1. extra Cd atom in amorphous fluorosilicate glass (SiOF) with 7% F, E_F halfway between the valence and conduction band edges: r2SCAN+rVV10 on r2SCAN geometries (remark: not checked against measurements; the glass is a bond-switching model; no lower charge was tried) most stable charge state 0.00 e
2. extra La atom in methyl-doped organosilicate glass (SiCOH) at one CH3 to three Si, E_F halfway between the valence and conduction band edges: HSE06 on r2SCAN geometries (remark: not checked against measurements; the glass is a bond-switching model; a higher charge may be more stable) most stable charge state 1 e
3. additional indium atom in the amorphous Ta₂O₅ matrix, E_F halfway between the valence and conduction band edges: DFT (r2SCAN) (remark: not checked against measurements; a learned potential made the glass) most stable charge state 3 e
4. additional copper atom in the amorphous TeO₂ matrix, E_F halfway between the valence and conduction band edges: DFT (r2SCAN) (remark: not checked against measurements; a learned potential made the glass) most stable charge state 1 e
5. GaN (space group P6₃mc), As on N's site at the threading edge (a-type) dislocation, Burgers vector 1/3⟨11-20⟩, line along [0001], glide plane (1-100), core structure: 5/7 ring, one defect per 10.4 Å of line: HSE06 on r2SCAN geometries (remark: not checked against measurements) stable q (core site, E_F 51% of the way from VBM to CBM) 2 e, most stable charge state in the bulk with the Fermi level 51% of the way up the gap 0.00 e, +2/+1 charge-state transition energy at the dislocation core, referenced to the bulk valence band edge 1.80 eV, +1/0 charge-state transition energy at the dislocation core, referenced to the bulk valence band edge 2.00 eV, ε(+1/0) − E_VBM in the bulk 0.36 eV
6. an extra Al atom in amorphous SiOₓ with x = 1.75, Fermi level at mid-gap: r2SCAN+rVV10 on r2SCAN geometries (remark: not checked against measurements; the glass is a bond-switching model) most stable charge state 1 e
7. additional magnesium atom in the amorphous TiO₂ matrix, E_F halfway between the valence and conduction band edges: DFT (r2SCAN) (remark: not checked against measurements; a learned potential made the glass) most stable charge state 2 e
8. extra Ca atom in methyl-doped organosilicate glass (SiCOH) at one CH3 to three Si, E_F halfway between the valence and conduction band edges: PBEsol on r2SCAN geometries (remark: not checked against measurements; the glass is a bond-switching model) most stable charge state 2 e
9. additional zinc atom in the amorphous Al₂SiO₅ matrix, E_F halfway between the valence and conduction band edges: DD-PBE0 on r2SCAN geometries (remark: not checked against measurements; a learned potential made the glass) most stable charge state 2 e
10. AsGa (space group F4̄3m), Te on As's site at the Ga core of the 90° Shockley partial, Burgers vector 1/6⟨112⟩, line along ⟨110⟩, glide plane (111), core structure: glide set, with the double-period reconstruction, one defect per 16.0 Å of line: HSE06 on r2SCAN geometries (remark: not checked against measurements) lowest-formation-energy charge state in the dislocation core, E_F at midgap 1 e, most stable charge state in the bulk with the Fermi level at mid-gap 1 e
11. an extra Mo atom in amorphous Al2O3, Fermi level at mid-gap: PBEsol on r2SCAN geometries (remark: not checked against measurements; a learned potential made the glass; a higher charge may be more stable; this method may prefer other sites) most stable charge state 3 e
12. CSi (space group P6₃mc), O on C's site at the C core of the basal 30° Shockley partial, 4H polytype, Burgers vector 1/3⟨1-100⟩, line along ⟨11-20⟩, glide plane (0001), core structure: glide set, with its core atoms paired along the line, one defect per 12.3 Å of line: HSE06 on r2SCAN geometries (remark: not checked against measurements) lowest-formation-energy charge state in the dislocation core, E_F at midgap 0.00 e, most stable charge state in the bulk with the Fermi level at mid-gap 2 e, +1/0 charge-state transition energy at the dislocation core, referenced to the bulk valence band edge 1.33 eV, ε(+2/+1) − E_VBM in the bulk 2.12 eV, ε(+1/0) − E_VBM in the bulk 2.33 eV